DFT results

With PBE, we obtain for In substituting for Sn (In<sub>Sn</sub>) in SnSi<sub>4</sub>C<sub>5</sub> (No. 156) (1 in 4) a substitution energy E<sub>sub</sub> of 0.66 eV.
Calculations on Cl substituting for O (site 1 of 3) in Ta2O5 (Pbam) (1 in 20) with PBEsol yield a length of lattice vector a of 5.846 Å, a b of 12.00 Å, a unit cell dimension c of 3.668 Å, an average of the 2 shortest interatomic distances from the doping site of 2.516 Å and a relative change in volume per atom of 5.615 %.
Calculations on In substituting for Mo (In<sub>Mo</sub>) (site 2 of 2) in ZrNbMo<sub>2</sub>S<sub>8</sub> (No. 156) (1 in 6) with PBE+D3(BJ) yield a substitution energy E<sub>sub</sub> of 3.94 eV.
Calculations on the (11-20) facet of HgZnSSe (No. 160) (6.2 Å film) with LDA yield an ionisation energy of 5.70 eV.